Simulation summary

crystal	space group	case	functional	remark	CBM effective mass [m_0]	observed
InSc4YN6	C2/m	-	PBEsol	doubtful	0.32	-
ordered HgBr0.5I0.5	I4mm	+2% biaxial strain parallel to (110)	r2SCAN	-	0.34	-
RuTiO3	R3c	P = 2.5 GPa	PW91	-	1.35	-
AgBiF4	Cmmm	-	RPBE	-	0.86	-
ordered Ga0.5Al0.5N	Cm	-	GLLB-SC	-	0.25	-
Ti3SrBa2O9	P4mm	biaxially strained by +2.4% in the (001) plane, cell otherwise fixed	PBEsol	-	0.61	-
rutile TiO2	P42/mnm	+2.4% biaxial strain in the (110) plane, other dimensions held	GFN1-xTB (tight binding)	-	1.28	unstrained TiO2 (anatase, I41/amd): electron mass = 1 m_e (smallest effective mass, slightly oxygen-deficient)
Sb4GaVO10	Cm	biaxially strained by -2.4% in the (001) plane, cell otherwise fixed	PBE	doubtful	3.59	-
dipotassium molybdate	Fd-3m	-	PBEsol	doubtful	3.96	-
HgZn4Se4Te	Imm2	-	PBE	-	0.05	-
ordered GaSe0.5S0.5	-	2D sheet	r2SCAN+D3(BJ)	-	0.22	-
CdZnSSe	Pm	-1% [010] uniaxial strain	PBEsol	-	0.10	-
delafossite CuRhO2	R-3m	+2.25% shear strain between [0001] and [1-100]	r2SCAN	doubtful	0.56	-
ordered Hf0.5Ti0.5O2	Pnc2	+1.2% biaxial strain parallel to (001)	LAK	doubtful	2.06	-
Ca2AlTaO6	P4/mmm	-	PBE	doubtful	0.42	-
zirconium(IV) chloride	P2/c	-4.5% [010] uniaxial strain	r2SCAN	-	3.06	-
La2NAs	P3m1	-	LDA	-	0.32	-
Al3As2Sb	P3m1	+1.5% biaxial strain parallel to (10-10)	r2SCAN	doubtful	0.35	-
defect chalcopyrite zinc gallium selenide	I-4	applied [110]–[001] shear of +1.5%	optB88-vdW	-	0.12	-
Ga2InAl5Sb2As6	Pm	uniaxial ε_[010] = +2%, ε_⊥ = 0	PBEsol	-	0.06	-
Ta2ScLuO8	P2	biaxially strained by -2.25% in the (001) plane, cell otherwise fixed	PBEsol	-	1.21	-
Cd5HgS6	P3m1	-	GLLB-SC	-	0.15	-
SnGaAlCd3O8	Cm	biaxially strained by +2% in the (010) plane, cell otherwise fixed	PBE	-	0.15	-
Zn10SSe8Te	Cm	-2% biaxial strain parallel to (001)	PBE+D3(BJ)	-	0.11	-
AlB2N2P	P3m1	-	PBEsol	-	0.40	-
ordered Ge0.625Si0.375	R3m	+2.25% [0001] uniaxial strain	LDA	-	0.16	-
NaYOS	P3m1	-	PBEsol	doubtful	0.48	-
Al2ScYN4	Pmm2	-3% biaxial strain parallel to (001)	LDA	doubtful	0.31	-
2H-tungsten telluride	-	-	PBE	-	0.42	-
cubic BAs	F-43m	-	GFN1-xTB (tight binding)	-	0.35	-
Ga2YBN4	P3m1	-	LDA	-	0.24	-
GePH6F	-	2D sheet	PBEsol	-	0.48	-